DFT results

Crystal, Symmetry, Functional, ΔEf [eV per atom], expt.
AsRb3S11Ta2, Cc, rev-vdW-DF2, -0.91, -
L12 LuPt3, Pm-3m, "PET-OMat (a learned potential that was trained on PBE), at its own relaxed structure and not DFT's", -1.09, -
villiaumite (FNa), -, r2SCANh, -2.97, formation enthalpy = -576.6 kJ/mol (villiaumite)
mixed-valence perovskite AuBr3Cs, -, AM05, -0.87, -